Computed values

the HOF (010) surface (space group #19) was studied in r²SCAN+rVV10, where its surface energy equals 0.16 J/m2.
Within Eliashberg theory (on r²SCAN's linear response, with PBEsol's spin-orbit correction), TaNbB4 (space group P6/mmm) (spin-orbit: if heavy) is found to have a coherence length without defects in r2SCAN, with any correction for spin-orbit coupling of 52 nm, a spread of the superconducting gap over the Fermi surface in r2SCAN, with any correction for spin-orbit coupling of 41 % and a product of λ and the phonons' mean square energy in r2SCAN, with any correction for spin-orbit coupling of 1527 meV².
Within r²SCAN+rVV10, CdGe6Te7 (space group #160) (remark: with spin-orbit coupling) is found to have an energy above competing phases of 51 meV/atom.
Mo5Si2N4Te6S2 (space group #143) was studied in hybrid DFT (HSE06), where its net magnetic moment equals 0.00 μB/atom.